Computed values

1. AuSr<sub>2</sub>N (R3m): WC (remark: doubtful: it includes the strain energy of another functional's geometry) heat of formation -0.76 eV atom⁻¹
2. Zn4Cd2Te5Se (Cm): DFT (r2SCAN) heat of formation -0.58 eV atom⁻¹
3. Al5NAs4 (Imm2): hybrid DFT (HSE06) heat of formation -0.62 eV atom⁻¹
4. Cs2SrMgBr6 (Fm-3m): DFT (PBEsol) heat of formation -1.96 eV atom⁻¹
5. Al<sub>2</sub>Pt<sub>4</sub>ZrY (P-6m2): SCAN (remark: doubtful: it includes the strain energy of another functional's geometry) heat of formation -1.43 eV atom⁻¹
6. SnKH (Ama2): DFT-LDA heat of formation -0.27 eV atom⁻¹
7. GaAl3P3N (Amm2): r²SCAN+SOC heat of formation -0.61 eV atom⁻¹
8. AlIn<sub>3</sub>As<sub>3</sub>Sb (Pm): WC (remark: doubtful: it includes the strain energy of another functional's geometry) heat of formation -0.18 eV atom⁻¹
9. TaAl<sub>2</sub>LiO<sub>6</sub> (Pnnm): DFT (r2SCAN) heat of formation -3.00 eV atom⁻¹
10. BiPtZr<sub>6</sub>Sb (P-6): LAK heat of formation -0.65 eV atom⁻¹
11. AlIn<sub>2</sub>P<sub>2</sub>Sb (P-3m1): DFT (PBEsol) heat of formation -0.10 eV atom⁻¹
12. Sn<sub>3</sub>Cd<sub>3</sub>S<sub>2</sub>Se<sub>4</sub> (P-3m1): PET-OMat-S (machine-learned potential) heat of formation -0.45 eV atom⁻¹
13. Ta2VN3 (P-62c): LAK heat of formation -1.21 eV atom⁻¹
14. AlAgTaTi (Pmmm): DFT (PBEsol) (remark: doubtful: it relaxed to a cell whose proportions differ from the given one's by over 8%) heat of formation -0.08 eV atom⁻¹
15. TiZrNSe (R3m): AM05 heat of formation -1.48 eV atom⁻¹
16. Sn<sub>3</sub>La<sub>2</sub>SiSb<sub>2</sub> (Fmmm): PET-OMat-S (machine-learned potential) heat of formation -0.49 eV atom⁻¹
17. Al<sub>7</sub>Ag (Fmmm): PET-OMat-S (machine-learned potential) heat of formation 0.01 eV atom⁻¹
18. Al<sub>4</sub>In<sub>3</sub>P<sub>3</sub>As<sub>4</sub> (R3m): r²SCAN+rVV10 (remark: doubtful: it includes the strain energy of another functional's geometry) heat of formation -0.49 eV atom⁻¹
19. Cd<sub>2</sub>SeTe (I-42d): DFT-LDA heat of formation -0.45 eV atom⁻¹
20. BiCdP (C2): DFT (r2SCAN) heat of formation 0.01 eV atom⁻¹
21. SnSc<sub>4</sub>C<sub>2</sub>Sb (P-6m2): BEEF-vdW heat of formation -0.74 eV atom⁻¹
22. WMoTa<sub>2</sub>N<sub>4</sub> (Amm2): RPA@r²SCAN heat of formation -0.73 eV atom⁻¹
23. Sc<sub>2</sub>S<sub>2</sub>Se (R-3m): r²SCAN+D3(BJ) heat of formation -2.13 eV atom⁻¹
24. MgZr2N (R3m): rSCAN (remark: doubtful: it includes the strain energy of another functional's geometry) heat of formation -1.00 eV atom⁻¹
25. TiZr4Zn3 (P4/mmm): DFT (r2SCAN) (remark: doubtful: it relaxed to a cell whose proportions differ from the given one's by over 8%) heat of formation -0.22 eV atom⁻¹
26. Lu2Si2O7 (C2/m): DFT (PBEsol) heat of formation -3.27 eV atom⁻¹
27. TaBaN<sub>2</sub> (R-3m): DFT (PBEsol) heat of formation -1.05 eV atom⁻¹
28. ZnPbBiSb (Cc): SG4 heat of formation 0.20 eV atom⁻¹
29. AlCuTi<sub>2</sub> (Amm2): rev-vdW-DF2 (remark: doubtful: it includes the strain energy of another functional's geometry) heat of formation -0.19 eV atom⁻¹
30. Ru<sub>3</sub>Nb<sub>2</sub>Sc (P4/mmm): DFT (PBEsol) heat of formation -0.40 eV atom⁻¹
31. Cs4RbAgO2Te (P4/mmm): GAM heat of formation -0.81 eV atom⁻¹
32. Y5In (P4/mmm): SevenNet-0 (machine-learned potential) heat of formation -0.19 eV atom⁻¹